Ge$_{6}$Si$_{9}$Sn (#6), Ga replacing Si (Ga$_\text{Si}$) (site 1 of 9), 1 out of 18
functional: MS-B86bl
remark: doubtful: it includes the strain energy of another functional's geometry
substitution energy: 0.33 eV

CdMg$_{3}$O$_{4}$ (#31), Hg replacing Cd (Hg$_\text{Cd}$), 1 out of 4
functional: BEEF-vdW
remark: doubtful: it includes the strain energy of another functional's geometry
substitution energy: 1.84 eV

InN$_{4}$Sc$_{3}$ (#65), Y replacing Sc (Y$_\text{Sc}$) (site 3 of 3), 1 out of 12
functional: DFT-PBEsol
substitution energy: 0.65 eV

SbTe (#164), Mn replacing Sb (Mn$_\text{Sb}$) (site 1 of 3), 1 out of 18
functional: SevenNet-l3i5+D3(BJ) (machine-learned potential)
substitution energy: 0.03 eV

CuK$_{5}$Sb$_{2}$ (#166), Ni replacing Cu (Ni$_\text{Cu}$), 1 out of 4
functional: SevenNet-0 (machine-learned potential)
substitution energy: 0.75 eV

Sn2Ge2S3Se5 (P3m1), Bi substituting for Sn (next to 6 Se), 1 in 6
functional: r²SCAN+D3(BJ)
substitution energy: 1.30 eV

RuAl2 (I4/mmm), Bi substituting for Al, 1 in 18
functional: DFT-PBEsol
remark: doubtful: two programs disagree under PBEsol
substitution energy: 3.20 eV

Ba$_{2}$MgO$_{6}$U (#225), F replacing O (F$_\text{O}$), 1 out of 18
functional: DFT-PBEsol
substitution energy: -0.47 eV

AgCaCuY (#216), Zn replacing Ag (Zn$_\text{Ag}$), 1 out of 8
functional: DFT-PBEsol
substitution energy: 0.01 eV

AsCd$_{2}$Ge$_{2}$P$_{3}$ (#5), C replacing As (C$_\text{As}$), 1 out of 4
functional: DFT (r2SCAN)
remark: doubtful
substitution energy: 3.00 eV

Sn2Te3 (R-3m), Se substituting for Te (3-fold site), 1 in 21
functional: MS-B86bl
remark: doubtful: it includes the strain energy of another functional's geometry
substitution energy: -0.15 eV

β-molybdenum digermanide, As replacing Ge (As$_\text{Ge}$), 1 out of 18
functional: GAM
remark: doubtful: it includes the strain energy of another functional's geometry
substitution energy: 0.70 eV